Compound  Space group  Method  net magnetization [μB/atom]
Fe3Pt2  P-3m1  mBEEF  2.12
CsGdCdSe3  Cmcm  r2SCAN  1.17